| compound | space group | system | functional | remark | result |
|---|---|---|---|---|---|
| hexagonal lanthanum sesquioxide | #164 | O–O complex (O(i)–O(i)), charge -2, on the O site with 6 La at 2.73 Å, atom: O with 1 O at 1.46 Å and 4 La at 2.46 to 3.19 Å, part of the defect | r²SCAN | - | O Bader charge q (ground state) -0.76 e |
| added B atom in a-W39Si23N38 | - | relaxed from the largest voids, mean over sites | r²SCAN | a learned potential made the glass | q_Bader(B) at the energy minimum 0.52 e; Bader volume of B at its equilibrium site 7.5 Å3; atomic magnetic moment of B at a local energy minimum 0 μ_B; d_min(B–X) at rest, X = any neighbouring atom 1.44 Å |
| F atom at the [1-100]-axis symmetric tilt grain boundary on the (11-24) plane of hcp Ru | - | most stable site, one solute atom per 0.65 nm² | r²SCAN | - | distance from the F solute to the nearest Ru atom 2.09 Å; Bader charge of the F solute -0.72 e; V_Voronoi of the F solute 13.9 Å3 |
| hydroxyl-covered m-HfO2(-111) with terminal OH at 2.3/nm², bridging OH at 2.3/nm² and H2O at 2.3/nm² | - | C atom (bonded to 3 H and C; one of 4 alike) of intact adsorbed Hf(NEtMe)4, coverage 0.76 per nm² | PBEsol ΔSCF on r2SCAN+rVV10 geometries | its lab check passed, but had no case like this; at best metastable, as a reacted form is lower; a bond of the surface opens | C 1s BE (vs. E_vac of the adsorbate-free surface, one-point calibration to experiment) 289.61 eV |
| diffusion of the Al self-interstitial along the coincidence interface of Al3Sc(111) with N-terminated wurtzite AlN(000-1) | - | matched at 4:13 surface cells, rotated by 13.9°, AlN strained by 3.2% and 3.2% | PBEsol | the same calculation in r2SCAN missed its lab check; an idealized interface | defect segregation energy with respect to bulk Al3Sc (negative = bound) -3.15 eV |
| Ni(PF3)4* on Ni/Si-terminated NiSi(111) precovered with 3.9 CH3/nm² | - | 1.54 nm² cell | r2SCAN+rVV10//rev-vdW-DF2 | the same calculation in rev-vdW-DF2 missed its lab check on clean surfaces | E_ads (negative if bound) -0.58 eV; change in adsorbate binding energy from the clean surface (positive = weakened, negative = strengthened) 0.06 eV |
| P-4m2 Si3Ge with 7.5×10²⁰ O atoms/cm³ occupying 2.08% of the Si positions | - | ordered alloy, periodic array of neutral dopants, site beside 2 Si and 2 Ge, at the undoped r2SCAN lattice, site symmetry mm2, no spin-orbit coupling | HSE06 on r2SCAN geometries | not checked against measurements | doping-induced shift of the lowest sublevel of the split valence band edge -0.181 eV; spectral weight (SW) of the lowest of the levels split from the top of the valence band 75 %; doping-induced shift of the second-lowest sublevel of the split valence band edge 0.769 eV; weight of the second-lowest split VBM level in the spectral function 14 % |
| amorphous 10:1:1 indium-gallium-zinc oxide | - | Ga atom (bonded to 5 O at 1.81 to 2.07 Å), defect-free, quenched sample 5 | LAK on r2SCAN geometries | such values missed their lab check; a learned potential made the glass | gallium-71 quadrupolar coupling C_Q -17.2 MHz |
| defect complex of C_O and H near the interface of amorphous HfO2 on amorphous InGaZn4O7 | - | 3.7 Å into the amorphous InGaZn4O7 from interface 1 | HSE06 | one site in one model; a nearby site is lower; a lower state of another sort isn't counted; includes a wider rearrangement of the stack; the passivant doesn't stay bonded at the defect; an unsure charge correction; not checked against measurements | binding energy (positive if bound) relative to interstitial H 5.8 Å into the amorphous InGaZn4O7, Fermi level at the VBM of amorphous InGaZn4O7 0.69 eV |
| bare Mo(211) following bromine adsorption, 2.1 × 10¹⁴ cm⁻² Br added | - | reaction HBr(g) → Br(surface) + 1/2 H2(g), 0.97 nm² cell | RPBE//r2SCAN+rVV10 | r2SCAN+rVV10 missed its lab check; its electronic state is in doubt; r2SCAN+rVV10's magnetism here may be an artefact | mean differential reaction energy over the range from zero to this coverage -2.23 eV |
| diffusion of the pair of substitutional B and a vacancy on Si sites along the (103)[010] symmetric tilt grain boundary in C11b WSi2 | - | - | PBEsol | not checked against measurements | defect segregation energy with respect to bulk WSi2 (negative = bound) -1.64 eV |
| trinickel silicide | #221 | vacancy-assisted Pd migration, on Ni's site, paired with a vacancy of Ni | r²SCAN | this method missed its lab check; an upper bound | diffusion activation energy at constant vacancy concentration 1.01 eV |
| divanadium nitride | #162 | Mg impurity, rich limits set by the pure elements or spontaneous vacancies, ignoring other compounds | optB86b-vdW on r2SCAN geometries | the same calculation in r2SCAN missed its lab check | equilibrium Ea for V-vacancy-assisted diffusion from the ground-state site, V-rich 5.32 eV; activation energy for V-vacancy-mediated diffusion at equilibrium under N-rich conditions, referenced to the most stable site 3.68 eV |
| cubic zinc-blende GaN with 25% of the cations substituted by Cr | - | stress-free, one quasi-random Ga36Cr12N48 cell | PBEsol | not checked against measurements | lattice parameter a 4.488 Å |
| HfSiO4 | I41/amd | Ti on Hf's site, charge -1, spin 1/2, about D2d symmetry, nucleus: Ti with 8 O at 2.12 to 2.27 Å, part of the defect and with the most spin | DD-PBE0 on HSE06 geometries | not checked against measurements | ⁴⁷Ti QCC 81.3 MHz |
| Mg_6 on clean InP(110) | - | unreacted with the surface | r2SCAN+rVV10 | this method missed its lab check; a larger cell may hold a lower, longer shape; the flat form isn't level | E(heaped or upright) − E(flat-lying) 0.45 eV |
| B diffusion along the coincidence interface of Cu(111) with bcc Ta(110) | - | matched at 14:10 surface cells, rotated by 10.2°, Ta strained by 3.1% and -2.7% | r²SCAN | this method missed its lab check; an idealized interface | activation energy for migration of interstitial B along [-101] 1.45 eV; activation energy for migration of interstitial B along [1-21] 1.45 eV |
| hydroxylated β-Ga2O3 substrate, (010) face, OH site density 5.8 nm^-2 (terminal) and 5.8 nm^-2 (bridging) | - | reaction O-GaEt2* + O3 → O-GaEt(OOOEt)* (oxidant's insertion; following O-H* + GaEt3 → O-GaEt2* + C2H6; the grafted Ga is bonded to one O and one OH of the surface), 1.37 nm² cell | r2SCAN+rVV10 | an electron probably moves on adsorption; its electronic state is in doubt; the surface has already gained unpaired spins | zero-point energy correction to the adsorption energy before reaction 0.00 eV |
| Pca2_1 ZrO2 (010) slab in vacuum (2 cation layers) | - | polar axis c, bare | r2SCAN+rVV10 | not checked against measurements; it may have no barrier to the lower form; only metastable | surface stress fxx (x along the 5.08 Å cell edge, tensile > 0) -3.74 N/m; τ⊥ (surface stress normal to the 5.08 Å cell edge, tension positive) -0.12 N/m; magnitude of the surface stress fxy (x along the 5.08 Å cell edge) 0.00 N/m |
| SiO2 on Si0.5Ge0.5(001) with the in-plane lattice parameter of the Si0.5Ge0.5 fixed to that of Si | - | Si dangling bond (backed by two Si and one Ge, a model of the Pb1 centre) near the interface, 1.0 Å into the Si0.5Ge0.5 from interface 1, total charge 0, reaction: Si-H → bare Si + H on a nearby anion | RPBE | one path at one site in one model; the same calculation in HSE06 missed its lab check | ΔE‡ (forward) 2.41 eV; reverse barrier 0.23 eV; ΔE = E_final − E_initial 2.17 eV |
| Rh2Si-terminated MnP-type RhSi(101) / 4 atomic planes of hcp Ru(0001) / Rh2Si-terminated MnP-type RhSi(101) junction | - | listed from the bottom up, matched at 3:12:3 surface cells, strained by up to 2.8%, close-packed rows parallel, the two leads twinned | r²SCAN | an idealized interface | interlayer spacing (between the lower RhSi and the Ru) 2.19 Å |
| Nb4N3 | #139 | Na interstitial migration | optB86b-vdW on r2SCAN geometries | not checked against measurements | in-plane migration barrier, (001) plane 2.59 eV; Em (3D), upper bound 3.48 eV; highest saddle-point energy along the Na diffusion path relative to bulk Na 9.91 eV |
| luzonite-type Ga0.75Al0.25As | - | N interstitial, an ordered alloy | HSE06 | - | d_min(N–As), q = +1 1.76 Å; d_min(N–As), q = 0 1.80 Å; d_min(N–Al), q = -1 1.83 Å |
| cubic TaN(100) + 7.8 O/nm² (adsorbed on the bare surface) | - | 0.77 nm² cell | r2SCAN+rVV10 | a rebuilt layer, which a real surface needn't reach; r2SCAN+rVV10's magnetism here may be an artefact; the starting surface has a lower form | no. of broken back bonds (whole cell) 11 |
| wurtzite gallium mononitride | - | F–F complex (F(i)–F(i)), charge -2, Cs symmetry, further mode above the host's phonon bands: the 3rd highest of 4, largest on an N with 4 Ga as neighbours | r²SCAN | - | harmonic frequency ω 779 cm⁻¹ |
| added Ni atom in a-Ta3N5 | - | mean over cells' lowest sites | DD-PBE0 on r2SCAN geometries | not checked against measurements; a learned potential made the glass | (+2/+3) level relative to the valence band maximum 0.66 eV; (+1/+2) level relative to the valence band maximum 1.41 eV |
| otherwise clean GaAs(111)A 2×2 surface | - | reaction PH3(g) + CH3* → PH2* + CH4(g) (exchange with a surface group; the molecule's H atom bonds to the surface group's C atom, and the rest of the molecule stays on the surface) at a surface Ga atom, a neighbouring As bears H, 1.66 nm² cell | rev-vdW-DF2//r2SCAN+rVV10 | not checked against measurements | ΔE_ads before reaction (negative if bound) -0.51 eV; E(separated products) − E(separated reactants) -0.74 eV; reaction energy excluding product desorption (separated reactants to adsorbed products) -0.88 eV; desorption energy of the gaseous product 0.13 eV |
| added Y atom in a-Ru70Ta30 | - | relaxed from the largest voids, mean over sites | r²SCAN | this method missed its lab check; a learned potential made the glass; single hops understate the barrier to diffusion | minimum single-hop barrier 1.92 eV |
| H-decorated N dangling bond with two Si neighbours near the interface of Si3N4 on the polar surfaces of Al0.25Ga0.75N | - | 2.8 Å into the amorphous Si3N4 from interface 1, the metal face, (0001), of Al0.25Ga0.75N against Si3N4 | HSE06 | one site in one model; a metastable level; the glass itself may hold the carrier; a lower structure may be missing; the carrier is trapped on other atoms nearby; this method missed its lab check | E(+1/0) − EV, with EV of Al0.25Ga0.75N 0.76 eV |
| silicon carbodiimide nitride | #41 | Cr-on-C substitution, with the pure elements as reservoirs | r2SCAN with HSE06 band edges | not converged with the cell's size; not checked against measurements | formation energy with the Fermi level at midgap 2.35 eV; energetically most favorable charge state, Fermi level halfway between VBM and CBM 0.00 e |
| C-decorated Σ17 [001](530) symmetric tilt GB of bcc-W | - | interstitial, 3.42 solute atoms per nm² | LAK + Landauer transport | the same calculation in r2SCAN missed its lab check on pure metals' clean boundaries; the solute changed the boundary's structure; may not be converged | RA_doped − RA_clean -0.39 fΩ m²; resistance–area product (RA) 1.38 fΩ m²; R̄ 50.2 %; ballistic Landauer conductance per unit area 0.3649 ×10¹⁵ S/m² |
| added La atom in a-Ta36Si14N50 | - | relaxed from the largest voids, mean over sites | PBEsol on r2SCAN geometries | the same calculation in r2SCAN missed its lab check; a learned potential made the glass; other atoms move most in some hops; the glass settled further at some sites; an estimate, as the glass settled further at some sites; single hops understate the barrier to diffusion | E_sol at the TS of the minimum-barrier hop (vs. bulk La) 1.22 eV |